Computed values

DFT (PBEsol) gives RuAl (CsCl prototype), Σ5 (310)[001] symmetric tilt GB, Cl on Ru site (one solute atom per 0.84 nm²) (remark: not checked against measurements) a segregation energy at the most stable site, relative to a substitutional site in bulk RuAl (negative = favorable segregation) of -1.78 eV.